Calculated properties

According to MACE-MPA-0 (machine-learned potential), monoclinic ordered Co$_3$Al$_{1.5}$Ga$_{2.5}$ (space group Pm, No. 6) has a formation energy of -0.37 eV/atom.
According to PET-OMAD-S (machine-learned potential), Ti4CN2 (space group P1) has a formation energy of -1.46 eV/atom.
According to DFT-r2SCAN, monoclinic ordered Ga$_{0.25}$Al$_{0.75}$P$_{0.5}$Sb$_{0.5}$ (space group Cm, No. 8) has a formation energy of -0.40 eV/atom.
At the DFT-PBEsol level, tetragonal La2 O1 Sn1 (space group P4/nmm, No. 129) shows a formation energy of -1.92 eV/atom.
At the DFT-PBEsol level, rhombohedral Ga1 O2 Pd1 (space group R$\bar{3}$m, No. 166) shows a formation energy of -1.30 eV/atom.
At the DFT-PBEsol level, rhombohedral ordered AlP$_{0.6}$As$_{0.2}$Sb$_{0.2}$ (space group R3m, No. 160) shows a formation energy of -0.41 eV/atom.
According to PET-OMAD-S (machine-learned potential), hexagonal ordered Ba$_{0.5}$Sr$_{0.5}$Mg$_6$Zn$_4$ (space group P$\bar{6}$m2, No. 187) has a formation energy of -0.12 eV/atom.
At the DFT-PBEsol level, orthorhombic Co2 Nb1 Sb2 Sc1 (space group Pmn2$_1$, No. 31) shows a formation energy of -0.67 eV/atom.
At the DFT-r2SCAN level, rhombohedral Se5 Sr1 Y4 (space group R$\bar{3}$m, No. 166) shows a formation energy of -2.09 eV/atom.
According to DFT-HSE06, a sheet of orthorhombic Ge1 O1 (space group Imm2, No. 44) (1-layer slab) (remark: doubtful: it includes the strain energy of another functional's geometry) has a formation energy of -1.08 eV/atom.
According to mBEEF, cubic Nb1 Ni1 Sn1 (space group F$\bar{4}$3m, No. 216) (remark: doubtful: it includes the strain energy of another functional's geometry) has a formation energy of -0.25 eV/atom.
At the PET-OMat-S (machine-learned potential) level, tetragonal Cd1 Sn1 Te4 Zn2 (space group I$\bar{4}$, No. 82) shows a formation energy of -0.34 eV/atom.
According to DFT-r2SCAN, monoclinic Ba3 O6 Tc1 (space group C2/m, No. 12) has a formation energy of -2.54 eV/atom.
At the DFT-HSE06 level, Ag3Te (space group Pm-3m) (remark: doubtful: it includes the strain energy of another functional's geometry) shows a formation energy of -0.04 eV/atom.
At the DFT-HSE06 level, orthorhombic As1 W1 (space group Cmcm, No. 63) (remark: doubtful: it includes the strain energy of another functional's geometry) shows a formation energy of 0.15 eV/atom.
At the DFT-PBEsol level, trigonal Ca1 Ga2 Pt2 Sc1 (space group P$\bar{3}$m1, No. 164) shows a formation energy of -0.97 eV/atom.